Computed values

Formula; System; Functional; Remark; Result
Si on graphene (one adsorbed atom); -; r2SCAN+rVV10; not checked against measurements; energy change on adsorbing an isolated atom on the surface (negative if bound) -0.541 eV
aqueous cleavage of the Si-H bond of Si(BH3⁻)(SiH3)(OH)-H (a cluster model of silicon with boron) by water; 3 further explicit waters, in pure water, an alternative to the lowest path found, dissociative path; PBE0-D3(BJ)/SMD//B3LYP-D4; "this method missed its lab check; rough, as a constrained structure stands in for a saddle"; Gibbs free energy of activation ΔG‡ at 25 °C for the greatest climb from the reactants or any previously reached minimum 137.0 kJ mol⁻¹
uncovered (100) face of Si0.5Ge0.5, reconstructed into asymmetric dimers with primitive (2×2) periodicity; "O atom (in ClMoO2; bonded to Mo) of reacted MoO2Cl2 (split into ClMoO2 (on Ge and Si) and Cl (on Si)), 0.82 nm⁻² coverage"; HSE06 ΔSCF on r2SCAN+rVV10 geometries; "its lab check passed, but had no case like this; one random arrangement of the alloy; other products may be lower; less sure, as electrons probably drifted into a level that the hole pulls down"; O 1s core-electron binding energy (CEBE) from the adsorbate-free substrate's vacuum level on a scale anchored to one measured line 535.79 eV
BF3 adsorbed on Ir(211); -; rev-vdW-DF2; this method missed its lab check; "energy of adsorption (negative = exothermic) -0.24 eV; formation energy referenced to gas-phase HF, BH3 and H2 -4.39 eV"